| Compound | System | Theory | Remark | Desorption energy of the gaseous product [eV] |
|---|---|---|---|---|
| OH-terminated SiO2(101) (α-cristobalite, single silanols, 4.9 OH nm⁻²) | etch step (*O)3Si(CH3) + HF(g) + H2O(g) → (*O)2SiF(CH3) + *OH + H2O(g) (HF breaking the Si-O back bond, with H2O as the proton's relay), 1.63 nm² cell | HSE06-D3(BJ)//r²SCAN+rVV10 with a CCSD(T) cluster correction | not checked against measurements; a better way to the gas may need less | 0.37 |
| hydrogen-terminated silicon (111) with one Si-H bond per top-layer atom | etch step (*Si)3Si• + SF4(g) → (*Si)3SiF + SF3(g) (the dangling bond taking F from SF4), 1.15 nm² cell | HSE06-D3(BJ)//r²SCAN+rVV10 | not checked against measurements; a structure isn't fully relaxed; its electronic state is in doubt | 0.23 |